Calculated properties

Zr2WSi2 (P4/mbm), neutral Si vacancy, 30-atom cell by HISS -> mean density of states in a window of roughly ±0.4 eV centred on EF 0.318 states/eV per atom
Ca2YCu2 (P4/mbm) by HSE06 hybrid DFT -> mean density of states in a window of roughly ±0.4 eV centred on EF 0.566 states/eV per atom
Ni4Pt3Co2Fe3 (Pm), neutral Ni vacancy (VNi) (next to 2 Co, 4 Fe and 6 Ni), 24-atom supercell by r2SCAN meta-GGA -> mean density of states in a window of roughly ±0.4 eV centred on EF 0.620 states/eV per atom, spin polarization near the Fermi level -47.34 %, net spin magnetisation per cell 32.92 μB, largest local spin magnetic moment μ_spin 3.236 μB
Ga2Sc6O (Fm-3m), neutral Ga on the Sc site (GaSc), 36-atom supercell by HSE06 hybrid DFT -> mean density of states in a window of roughly ±0.4 eV centred on EF 0.755 states/eV per atom
BiScSe (P4/nmm) by r2SCAN meta-GGA -> mean density of states in a window of roughly ±0.4 eV centred on EF 0.519 states/eV per atom
HfZrTa4 (F-43m), Na substituting for Hf, 1 in 4 by TASK -> mean density of states in a window of roughly ±0.4 eV centred on EF 1.191 states/eV per atom
Ru2SrGeAs (I4mm), Au at the Ru position (AuRu), on 1 of 10 sublattice sites by r2SCAN meta-GGA -> mean density of states in a window of roughly ±0.4 eV centred on EF 0.366 states/eV per atom
Al2CuNi2Ti (Amm2), neutral B interstitial (B_i), 24-atom supercell by r²SCAN+rVV10 -> mean density of states in a window of roughly ±0.4 eV centred on EF 0.604 states/eV per atom